Simulation summary

Task: estimate the PBE0 result for NaPbLuF₆ [P3].
Answer: computed band gap 6.95 eV

Q: What does r2SCAN+rVV10 give for Ta₃NbB₄S₂ [P3m1]?
A: The volume per atom is 13.0 Å^3/atom.

Q: What does DFT (r2SCAN) give for ThTi₂Si₂C [Pmmn] (remark: the magnetic order is undecided)?
A: The magnetization M is 0.00 μB/atom.

Task: estimate the r2SCAN+U result for LiVSiO4 [Imma].
Answer: magnetization M 0.00 μB/atom

Task: estimate the evGW0 result for Ba₅(Se₃)(HF₂)₂F₆ [P1].
Answer: computed band gap 3.46 eV

Task: estimate the r2SCAN+rVV10, under hydrostatic pressure result for Rb7LiC48Cl8 [Pm].
Answer: hydrostatic bulk modulus 32 GPa

Task: estimate the r2SCAN+rVV10 result for Cs2LiAuS2 [Cccm].
Answer: E_f -1.15 eV atom⁻¹

Task: estimate the DFT (r2SCAN) result for Ba₆NiZnSn [Immm].
Answer: volume per atom 41.8 Å^3/atom

Q: What does r2SCAN+U give for NaCrW2O8 [P2/c]?
A: The largest local moment is 2.41 Bohr magnetons, the μ0M is 0.00 T and the energy gain of the FM state over the most stable alternative spin configuration is -5 meV per magnetic atom.

Task: estimate the r2SCAN+U result for FeSbOF₆ [Imma].
Answer: largest local moment 3.69 Bohr magnetons, μ0M 0.00 T and energy gain of the FM state over the most stable alternative spin configuration -215 meV per magnetic atom

Q: What does DD-r2SCANH give for Na₂LiAlF₆ [Fm3̄m]?
A: The DD-r²SCANH direct–fundamental gap difference Eg,dir − Eg is 0.00 eV.

Q: What does DFT (r2SCAN) give for K₂CuXeO₆ [C2/m]?
A: The E_f is -0.36 eV atom⁻¹.

Task: estimate the diffusion Monte Carlo on cohesion (with LDA's fixed nodes, against r2SCAN+rVV10) result for cubic barium zirconium oxide [Pm3̄m].
Answer: ΔE_coh (DMC − DFT) -0.17 eV atom⁻¹

Task: estimate the r2SCAN+U result for Fr₅Co₂O₇ [Fmm2].
Answer: volume per atom 25.9 Å^3/atom

Task: estimate the DFT (PBE) result for K2CdO2 [I4/mmm].
Answer: computed band gap 1.71 eV

Task: estimate the r2SCANh result for Cd2AlPN4 [I-42m].
Answer: E_f -0.48 eV atom⁻¹